Calculated properties

## O interstitial in amorphous InGaZnO4 (cooling rate 270 K/ps), charge -2, as an oxide ion, with O bonded to Ga at 1.79 Å, Ga at 1.88 Å, In at 2.23 Å
r2SCAN results
remark: a learned potential made the glass
ω_max of the defect (harmonic, host fixed): 724 cm^-1
net Bader charge of that oxygen atom: -1.31 e